First-principles data

Compound  Case  Method  Remark  ΔE<sub>seg</sub> (reference: same defect in bulk TiSi<sub>2</sub>, negative = segregation favored) [eV]
interstitial diffusion of N along the (011) twin boundary of the C54 phase of TiSi<sub>2</sub>  with a the shortest axis and c the longest  PBEsol  not checked against measurements  -0.31